First-principles data

Within HSE06-D3(BJ)//r2SCAN+rVV10 with a CCSD(T) cluster correction, the reaction N-H* + SiMe4 → N-SiMe3* + CH4 (first ligand exchange) on β-Si3N4(0001) (NH2: 6.0/nm², NH: 6.0/nm²) (1.50 nm² cell) (remark: not checked against measurements) is found to have an E_ads before reaction (negative = bound) of -0.46 eV, an E(separated products) − E(separated reactants) of -1.11 eV, a reaction energy ΔEr before product desorption, referenced to the separated reactants of -1.26 eV and a desorption energy of the gas-phase product of 0.15 eV.

Li-Ti co-doped h-BN-like AlN (2.08% Li, 4.17% Ti of cation sites), constrained to be planar (stress-free, one quasi-random Al45Ti2LiN48 cell) was studied in LDA (remark: not checked against measurements), where its lattice parameter a equals 3.285 Å and its c-axis lattice parameter equals 4.110 Å.

A complex of substitutional arsenic and interstitial nickel (As(Si)–Ni(i)) in c-silicon (net spin 0 μB at charge +1 and 1 μB at charge 0) was studied in HSE06 (remark: the pair isn't bound at some charges; depends on the cell's size; such barriers missed their lab check, and real ones can be far lower), where its Marcus activation energy for electron capture by the defect in charge state +1 equals 0.01 eV.

Within r2SCAN on r2SCAN+rVV10 geometries, an O atom (in C4H10AlO4; bonded to H and O; accepting an H bond from O, donating an H bond to O) of the adsorbed product of the step O-AlMe(OiPr)* + O3 → O-AlMe(OCMe2-OOOH)* (earlier: AlMe2(OiPr) monomer binds at O-H and loses Me as CH4) on hydroxylated α-Al2O3(0001) surface with 15.3 bridging OH groups per nm² (coverage 0.73 per nm²) (remark: the product may have lower forms) is found to have a net Bader charge of the oxygen atom in the ground state of -0.64 e.

Within r2SCAN, an O atom (neighbours Zn at 1.90 Å (which has 4 O), In at 2.05 Å (5 O), In at 2.21 Å (4 O), In at 2.38 Å (6 O); 2.36 Å from the defect) at an O vacancy (charge 0; the missing O was bonded to 3 In; nearest metals In at 1.8 Å, In at 1.9 Å, In at 2.4 Å, Zn at 3.0 Å and In at 3.8 Å) in amorphous In-Zn oxide (In:Zn = 5:1) (remark: not checked against measurements; a learned potential made the glass; with the core hole its sign may differ) is found to have an initial-state ΔBE(O 1s) vs. the O mean in the defect-free film of 0.59 eV and an initial-state O 1s core-level shift (CLS) from the same atom's binding energy in the pristine structure of 0.57 eV.

diffusive transport of molybdenum along the Σ3[1-10](111) symmetric tilt GB in tungsten (bcc) was studied in r2SCAN (remark: this method missed its lab check), where its ΔE_sub of Mo relative to the most stable Mo state there equals 0.00 eV, its substitutional molybdenum–tungsten vacancy pair energy relative to the most stable molybdenum state there equals 1.35 eV and its energy penalty for Mo as an interstitial or interstitialcy relative to its most stable state there equals 0.95 eV.

Within rev-vdW-DF2 on r2SCAN+rVV10 geometries, one NO molecule in amorphous SiBCN with 8% H (modelled as Si28B24N54C8H10) (at one cell's bottleneck, in a ring of 8 Si, 3 B and 11 N atoms, centred 1.95 Å from the nearest atom of the undisturbed glass, closest contact O to H 2.00 Å) (remark: not checked against measurements; the glass is a bond-switching model; the search can miss sites where the gas takes an electron or reacts; for the intact gas, which may also react with the glass; counted from a lower form of the glass) is found to have an activation energy for diffusion, from the most stable site to the top of the easiest path through the glass of 1.30 eV.

Within HSE06, a complex of substitutional copper on the zinc site and substitutional nitrogen on the oxygen site (CuZn–NO) in wurtzite zinc oxide [P63mc] (charge -1, spin 1/2, about C3v symmetry, nucleus: Cu with 1 N at 1.87 Å and 3 O at 2.04 Å, part of the defect and with the most spin) (remark: not checked against measurements) is found to have a CQ(⁶³Cu) of -115 MHz and an asymmetry parameter of the electric-field-gradient (EFG) tensor of 0.00.

diffusion of the Si vacancy along the coincidence interface of tetragonal MoSi2(110) with Ru(0001) (matched at 7:19 surface cells, rotated by 4.2°, Ru strained by 1.6% and 1.3%) was studied in PBEsol (remark: the same calculation in r2SCAN missed its lab check; an idealized interface), where its migration barrier in the easiest direction minus the bulk's, plus the segregation energy equals -0.31 eV.

CH3CH2OH* → CH3CH2O* + H* on Ru(0001) already carrying 2.0 × 10¹⁴ CH2CHCHCH2/cm² (1.02 nm² cell) was studied in harmonic transition-state theory on r2SCAN+rVV10//rev-vdW-DF2 (remark: the same calculation in rev-vdW-DF2 missed its lab check on clean surfaces' barriers), where its log₁₀ of the forward rate constant kf (s⁻¹) at 200 °C equals 8.9, its log₁₀ of the forward rate constant kf (s⁻¹) at 300 °C equals 9.6, its log₁₀ of the forward rate constant kf (s⁻¹) at 400 °C equals 10.1 and its common logarithm of the rate constant of the back reaction in s⁻¹ per site, at 300 °C and unit coverages equals 2.3.

Within r2SCAN, substitutional cadmium on the carbon site (CdC) in Ti3SiC2 (titanium silicon carbide) [P63/mmc] is found to have a Bader charge on Cd of -0.65 e, a local magnetic moment on Cd of 0 μB, a relaxation volume ΔV_rel of 19.0 Å3, a nearest Cd–Ti separation of 2.41 Å and a nearest Cd–C separation of 3.09 Å.

2H-MoSe2 (P63/mmc) substitutionally doped with bromine to 6.7×10²⁰ cm⁻³ (2.08% of the selenium sites) (bulk layered crystal, periodic array of neutral dopants, at the undoped r2SCAN+rVV10 lattice, no spin-orbit coupling) was studied in r2SCAN on r2SCAN+rVV10 geometries (remark: not checked against measurements), where its energy of the conduction valley at 0.25 of the way from K to H relative to the band edge in the undoped host equals 0.179 eV, its doping-induced change in the energy of the electron valley at 0.25 along the K→H line above the conduction band edge equals 0.069 eV, its depth of the valence valley at K below the valence band edge in the undoped host equals 0.323 eV and its doping-induced change in the energy separation between the valence band maximum and the valence valley at K equals -0.008 eV.

A Ga atom (in C2H5Ga; bonded to C, and to 3 O of the surface) of the adsorbed product of the step O-H* + O-GaEt2* → (O)2GaEt* + C2H6 (earlier: GaEt3 binds at O-H and loses Et as C2H6) on a-InGaZnO4 functionalized with OH at 6.9 groups/nm² (coverage 0.86 per nm²) was studied in PBEsol ΔSCF on r2SCAN+rVV10 geometries (remark: its lab check passed, but had no case like this; one small patch, and a learned potential made the glass; the surface is metastable, as it has a lower form; its calibration, in a metal, may not carry over; the product may have lower forms), where its EB(Ga 2p3/2) (adsorbate-free surface E_vac = 0, calibrated to one experimental line) equals 1121.94 eV.

An O atom (bonded to 1 In and 3 Zn at 1.95 to 2.29 Å) in amorphous mixed oxide of indium, gallium and zinc in the atomic proportions 5:1:6 (defect-free, quenched sample 5) was studied in r2SCAN with semicore states (remark: such values missed their lab check; a learned potential made the glass), where its nuclear quadrupole coupling constant C_Q of ¹⁷O equals 3.83 MHz.

Mg adatom at a close-packed Pt(100) step was studied in transition-state theory on r2SCAN+rVV10 (remark: this method missed its lab check on barriers; the program warned about an electronic state), where its intralayer hop rate per path on the terrace, 25 °C equals 0.30 s⁻¹, its intralayer hop rate per path on the terrace, 100 °C equals 140 s⁻¹, its intralayer hop rate per path on the terrace, 250 °C equals 150000 s⁻¹ and its intralayer hop rate per path on the terrace, 400 °C equals 7.4e+06 s⁻¹.

Within r2SCAN, an unsupported Ø 1.14 nm nanowire with [110] axial orientation, made of TiAl (titanium aluminide) [P4/mmm] (indices of the four-atom cell, 18 atoms per repeat, as Al9Ti9) (remark: magnetic here, unlike the bulk, perhaps spuriously) is found to have a mean change in bond length after relaxation, relative to the as-cut structure of -0.9 % and a maximum internuclear distance across the wire of 10.8 Å.

Within LDA on PBEsol geometries, Ti randomly substituted for Al in Al3Ti (titanium trialuminide) [I4/mmm] (D022 structure, 3.1 per 100 lattice sites, or 4% of the Al sites, begun with parallel moments) (remark: relaxed without spin) is found to have an average local moment magnitude of 0.00 μB and a largest absolute magnetic moment on any atom of 0.00 μB.

Within PBEsol, perovskite BaTiO3 with 2 Ba replaced by Na and 2 Ti by Ta in a supercell of 8 formula units (one quasi-random cell, stress-free) (remark: not checked against measurements) is found to have an E − 0.75 E(perovskite BaTiO3) − 0.25 E(perovskite NaTaO3) of 66.8 meV per formula unit.

HCOOH adsorbed on the (211) face of iridium after preadsorption of 1.6 C5H4CH3 groups per nm² (1.82 nm² cell) was studied in r2SCAN+rVV10//rev-vdW-DF2 (remark: the same calculation in rev-vdW-DF2 missed its lab check on clean surfaces; the clean surface's cell may differ in width), where its adsorption energy relative to that on the clean surface (positive = destabilized) equals 0.03 eV.

the gas-phase reaction SiF(CH3)2(N(CH3)2) + HF = SiF2(CH3)(N(CH3)2) + CH4 was studied in r2SCAN-D4//ωB97X-D3(BJ) (remark: the same calculation in ωB97M-V missed its lab check on activation energies), where its activation enthalpy ΔH‡ at 298 K for the singlet pathway from isolated reactants equals 97.6 kJ/mol.

Within r2SCAN, a complex of substitutional sulfur on the arsenic site and an arsenic vacancy defect (SAs–VAs) in CuAu-I ordered In0.5Ga0.5As (In and Ga in alternate (001) planes (the real alloy is mostly random), charge 0) (remark: such values missed their lab check, which had only other elements; one k-point can split like atoms by about 0.3 eV) is found to have a Ga 2p binding energy shift relative to defect-free bulk in the initial-state approximation (single atom 4.5 Å from the defect centre) of 0.24 eV, an In 3d binding energy shift relative to defect-free bulk in the initial-state approximation (single atom 4.6 Å from the defect centre) of -0.18 eV and an In 3d binding energy shift relative to defect-free bulk in the initial-state approximation (single atom 4.7 Å from the defect centre) of 0.16 eV.

An O atom (in C2H3O2; bonded to C, and to 2 La of the surface; accepting an H bond from O) of the adsorbed product of the step OH* + AcOH → OAc* + H2O on hydroxylated hexagonal La2O3(0001) (10.0 OH/nm²) (coverage 0.83 per nm²) was studied in r2SCAN on r2SCAN+rVV10 geometries (remark: one of several forms of this termination; the surface is metastable, as it has a lower form; the product may have lower forms; a little less sure, as it converged slowly), where its Bader charge of O with the core hole (hole charge included) equals -0.76 e and its extra electrons in the adsorbate's Bader volumes with the core hole relative to the ground state (overestimate of charge transfer) equals 0.16.

Fe on Hf's site in HfSiO4 [I41/amd] (charge -1, spin 5/2, about D2d symmetry, nucleus: O with 1 Si at 1.63 Å and 2 Hf at 2.12 to 2.27 Å, 4.49 Å from the atom with the most spin, mean of 4 alike) was studied in r2SCAN on HSE06 geometries (remark: in a test radical the isotropic part was over 25% off the all-electron value), where its ¹⁷O isotropic hyperfine coupling constant equals -0.57 MHz and its uniaxial hyperfine constant b of the oxygen-17 nucleus (A∥ = a + 2b) equals -0.28 MHz.

Within r2SCAN, In at the coincidence interface of Mo(110) with O-terminated α-quartz SiO2(0001) (one solute atom per 1.19 nm², matched at 17:6 surface cells, rotated by 4.7°, SiO2 strained by -0.9% and -4.3%) (remark: this method missed its lab check; an idealized interface, with no sites tried inside the SiO2; the partner has distorted; the conductor would break within itself first; the fracture surfaces are metastable; the bare oxygen-rich face may have a lower form) is found to have a Δ(2γ_int) per solute atom in the Rice-Wang model, solute on the Mo fracture surface (negative = embrittling) of -2.90 eV and an areal change in interface separation energy caused by the solute, solute left on the Mo surface of -0.39 J/m².

The etch step (*O)2Si(OH)2 + HF(g) + HF(g) → (*O)SiF(OH)2 + *OH + HF(g) (HF breaking the Si-O back bond, with a second HF as the proton's relay) on amorphous SiO2 slab with an areal density of 4.1 OH per nm² (at a site where one Si atom starts bonded to O at 1.60, O at 1.63, O at 1.64, O at 1.64 Å, 1.45 nm² cell) was studied in HSE06-D3(BJ)//r2SCAN+rVV10 (remark: not checked against measurements; one patch of a glass that a learned potential made; one site of one small amorphous model; the surface is metastable, as it has a lower form), where its total co-adsorption energy of the two molecules in the initial state, negative for binding equals -1.26 eV, its E_rxn, isolated reactants to isolated products equals -0.35 eV, its energy of reaction at the most favorable site found, from isolated reactants to desorbed products equals -0.73 eV and its ΔE from separated reactants to adsorbed products, prior to desorption equals -0.58 eV.

Within r2SCAN on HSE06 geometries, a complex of substitutional gallium on the magnesium site and substitutional scandium on the magnesium site (GaMg–ScMg) in B1 magnesium oxide (charge +1, spin 1/2, about C2v symmetry, nucleus: Mg with 6 O at 2.08 to 2.11 Å, 4.13 Å from the atom with the most spin, mean of 2 alike) (remark: this charge is never the stable one) is found to have a magnesium-25 quadrupole coupling constant eQV_zz/h of 0.65 MHz and a ∫(ρ↑ − ρ↓) dV over the atom's Voronoi cell of 0.007 electrons.

Within HSE06, an Al vacancy near the interface of pseudomorphic Al0.25Ga0.75N on GaN(0001) (4.2 Å into the Al0.25Ga0.75N from interface 1, the Ga face, (0001), of GaN against Al0.25Ga0.75N, at a site bonded to 4 N, Fermi level at the VBM of GaN, against fcc Al) (remark: one site in one model; a hybrid's energy for a metal is a doubtful reference; not checked against measurements) is found to have a defect formation energy in charge state 0 of 9.71 eV, a defect formation energy in charge state -1 of 11.15 eV, a defect formation energy in charge state -2 of 12.97 eV and a defect formation energy in charge state -3 of 15.09 eV.

An ordered monolayer of the alcohol C8H18O (R-OH → RO* + ½ H2, R = octyl) on unfunctionalized NiAl(110) (3.46 molecules per nm², 2 per cell) was studied in rev-vdW-DF2 (remark: this kind of calculation missed its lab check), where its monolayer thickness (top atom of the uncoated surface to top atom of the molecules, excluding H) equals 8.1 Å.

Hf on Ta's site in amorphous Ta50N32O18 (mean over sites) was studied in RPBE on r2SCAN geometries (remark: not checked against measurements; a learned potential made the glass; sites were chosen for an easy hop of the host's atom), where its attractive interaction energy with a neighbouring Ta vacancy (negative if repulsive) equals 0.16 eV, its migration energy for exchange with a neighbouring Ta vacancy equals 0.83 eV and its vacancy-assisted diffusion activation energy measured from the Ta self-diffusion value (difference of migration barriers, less the binding to the vacancy) equals -0.87 eV.

bond scission in MoO2(HBr)(NH2)Br* to give MoO2(NH2)Br* and HBr* on a β-Mo2N(001) slab terminated by Mo and N atoms was studied in harmonic transition-state theory on r2SCAN+rVV10//rev-vdW-DF2 (remark: the same calculation in rev-vdW-DF2 missed its lab check on barriers; the program warned about an electronic state; no saddle was found on the path), where its log₁₀ of the forward rate constant kf (s⁻¹) at 200 °C equals 10.2, its log₁₀ of the forward rate constant kf (s⁻¹) at 300 °C equals 11.0, its log₁₀ of the forward rate constant kf (s⁻¹) at 400 °C equals 11.5 and its common logarithm of the rate constant of the back reaction in s⁻¹ per site, at 300 °C and unit coverages equals 9.6.

Within DD-r2SCAN, an oxygen vacancy defect (VO) in quartz-type germania (net spin 1 μB at charge +1 and 0 μB at charge 0, in a metastable form at charge 0) (remark: one charge is never the lowest (negative U)) is found to have a (+/0) level relative to the valence band maximum of 5.05 eV and a donor ionization energy (+/0) of 2.78 eV.

Within r2SCAN on HSE06 geometries, substitutional palladium on the gallium site (PdGa) in wurtzite gallium nitride [P63mc] (charge +1, spin 1, about C3v symmetry, nucleus: N with 3 Ga at 1.94 to 1.98 Å and 1 Pd at 2.06 Å, 2.06 Å from the atom with the most spin, mean of 3 alike) (remark: in a test radical the isotropic part was over 25% off the all-electron value) is found to have an isotropic ¹⁴N hfcc of 17.8 MHz and a ¹⁴N dipolar HFCC A_dip (A∥ = A_iso + 2A_dip) of 6.55 MHz.